r2SCAN ΔSCF on r2SCAN+rVV10 geometries predicts that a surface Al atom (bonded to 2 F and 3 O; 1.1 Å below the adsorbate-free surface's top heavy atom) beside reacted CH2 (turned into CH2F (with F from the slab, on Al)) on fluorinated α-Al2O3(0001), with 15.3 bridging F per nm² (coverage 0.73 per nm²) (remark: its lab check passed, but had no case like this; other products may be lower) has a binding energy offset of the aluminum 2p3/2 photoemission peak from the substrate's own peak of 0.45 eV, an initial-state part of BE(Al 2p3/2) − BE(substrate Al 2p3/2) of 0.36 eV and a core-hole screening contribution to the Al 2p3/2 BE shift relative to the substrate signal of 0.09 eV.

PBEsol ΔSCF on r2SCAN+rVV10 geometries gives an Al atom (bonded to 3 C, and to O of the surface) of intact adsorbed Al(iPr)3 on α-cristobalite SiO₂(101) with 4.9 Q³ silanols/nm² (coverage 0.61 × 10¹⁴ cm⁻²) (remark: not checked against measurements) a core-level Al 2p3/2 binding-energy shift (relative to Al bonded to 3 C in gaseous Al(iPr)3) of -1.37 eV.

PBEsol ΔSCF on r2SCAN+rVV10 geometries gives an Al atom (in AlCl; bonded to Cl, and to 3 O of the surface) of the adsorbed product of the step O-H* + O-AlMeCl* → (O)2AlCl* + CH4 (earlier: AlMe2Cl monomer binds at O-H and loses Me as CH4) on amorphous InGaZnO4 with 6.9 OH per nm² (coverage 0.86 per nm²) (remark: not checked against measurements; one small patch, and a learned potential made the glass; the surface is metastable, as it has a lower form; the product may have lower forms) a shift in Al 2p3/2 binding energy from that of Al bonded to 2 C and Cl in gas-phase dimethylaluminum chloride (DMAC) of -2.13 eV.

HSE06 ΔSCF on r2SCAN+rVV10 geometries predicts that an Al atom (bonded to O and 2 C, and to O of the surface) of intact adsorbed AlMe2(OiPr) on bare MgO (100) substrate (coverage 0.71 × 10¹⁴ cm⁻²) (remark: not checked against measurements) has an Al 2p3/2 core-level shift relative to Al bonded to O and 2 C in gas-phase AlMe2(OiPr) of -2.27 eV.

RPBE ΔSCF on r2SCAN+rVV10 geometries gives an Al atom (in CH3Al; bonded to C, and to 4 Ta of the surface) of the adsorbed product of the step AlMe2* → AlMe* + Me* (earlier: AlMe3 monomer dissociates at its bond to Me) on bare Ta(110) slab (coverage 0.81 × 10¹⁴ cm⁻²) (remark: not checked against measurements; the product may have lower forms) a core-level Al 2p3/2 binding-energy shift (relative to Al bonded to 3 C in gaseous AlMe3, after adding the adsorbate-free surface's work function) of -2.60 eV.

r2SCAN ΔSCF on r2SCAN+rVV10 geometries gives an Al atom (bonded to 3 C, and to 3 W of the surface) of intact adsorbed AlEt3 on bare W(110) (coverage 0.88 per nm²) (remark: not checked against measurements; at best metastable, as a reacted form is lower) a core-level Al 2p3/2 binding-energy shift (relative to Al bonded to 3 C in gaseous AlEt3, after adding the adsorbate-free surface's work function) of -1.62 eV, an initial-state part of the Al 2p3/2 shift (relative to Al bonded to 3 C in gaseous AlEt3, after adding the adsorbate-free surface's work function) of 1.19 eV and a final-state (screening) part of the Al 2p3/2 shift (relative to Al bonded to 3 C in gaseous AlEt3, after adding the adsorbate-free surface's work function) of -2.81 eV.

HSE06 ΔSCF on r2SCAN+rVV10 geometries gives an Al atom (in C4H10AlO; bonded to O and C, and to 2 O of the surface) of the adsorbed product of the step AlMe2(OiPr) → AlMe(OiPr)* + Me* on pristine (10-10)-oriented slab of wurtzite-phase ZnO (coverage 0.75 × 10¹⁴ cm⁻²) (remark: not checked against measurements; the product may have lower forms) an Al 2p3/2 core-level shift relative to Al bonded to O and 2 C in gas-phase AlMe2(OiPr) of -0.58 eV.

HSE06 ΔSCF on r2SCAN+rVV10 geometries gives a surface Al atom (bonded to 3 N, and to Xe of the adsorbate; 0.1 Å below the adsorbate-free surface's top heavy atom) beside reacted XeF2 (split into Xe (on Al) and 2 × F (on Al)) on bare AlN (10-10) substrate (coverage 1.08 × 10¹⁴ cm⁻²) (remark: its lab check passed, but had no case like this; other products may be lower) a binding energy offset of the aluminum 2p3/2 photoemission peak from the substrate's own peak of 0.75 eV.

PBEsol ΔSCF on r2SCAN+rVV10 geometries predicts that an Al atom (in C4H10AlO; bonded to O and C, and to 2 O of the surface) of the adsorbed product of the step O-H* + AlMe2(OiPr) → O-AlMe(OiPr)* + CH4 on hydroxylated monoclinic (-111) HfO₂ with surface densities of 2.3 × 10¹⁴ cm⁻² terminal OH, 2.3 × 10¹⁴ cm⁻² bridging OH and 2.3 × 10¹⁴ cm⁻² H₂O (coverage 0.76 × 10¹⁴ cm⁻²) (remark: not checked against measurements; the product may have lower forms) has an Al 2p3/2 core-level shift relative to Al bonded to O and 2 C in gas-phase AlMe2(OiPr) of -0.71 eV.

r2SCAN ΔSCF on r2SCAN+rVV10 geometries gives an Al atom (in C6H18AlN3; bonded to 3 N, and to Cl of the surface) of reacted Al(NMe2)3 (turned into C6H18AlClN3 (with Cl from the slab, on Si)) on Cl-terminated Si(100)-(2×1) (one Cl per dimer atom) (coverage 0.85 × 10¹⁴ cm⁻²) (remark: not checked against measurements; other products may be lower) a core-level Al 2p3/2 binding-energy shift (relative to Al bonded to 3 N in gaseous Al(NMe2)3) of -0.50 eV, an initial-state part of the Al 2p3/2 shift (relative to Al bonded to 3 N in gaseous Al(NMe2)3) of 0.87 eV and a final-state (screening) part of the Al 2p3/2 shift (relative to Al bonded to 3 N in gaseous Al(NMe2)3) of -1.37 eV.

r2SCAN ΔSCF on r2SCAN+rVV10 geometries gives an Al atom (bonded to O and 2 C, and to N of the surface) of intact adsorbed AlMe2(OiPr) on bare β-Si3N4(0001) (coverage 0.67 per nm²) (remark: not checked against measurements; the surface is metastable, as it has a lower form; at best metastable, as a reacted form is lower) an Al 2p3/2 core-level shift relative to Al bonded to O and 2 C in gas-phase AlMe2(OiPr) of 1.42 eV, an initial-state part of the Al 2p3/2 shift (relative to Al bonded to O and 2 C in gaseous AlMe2(OiPr)) of 2.79 eV and an Al 2p3/2 final-state (relaxation) shift relative to Al bonded to O and 2 C in gas-phase DMAI of -1.37 eV.

r2SCAN ΔSCF on r2SCAN+rVV10 geometries gives an Al atom (bonded to 3 C, and to As of the surface) of intact adsorbed AlEt3 on bare GaAs (110) substrate (coverage 0.74 × 10¹⁴ cm⁻²) (remark: not checked against measurements; partly dissociated, with a bond stretched by over 18%) a shift in Al 2p3/2 binding energy from that of Al bonded to 3 C in triethylaluminium vapour of -0.79 eV, an initial-state part of the Al 2p3/2 shift (relative to Al bonded to 3 C in gaseous AlEt3) of 1.37 eV and a final-state (screening) part of the Al 2p3/2 shift (relative to Al bonded to 3 C in gaseous AlEt3) of -2.16 eV.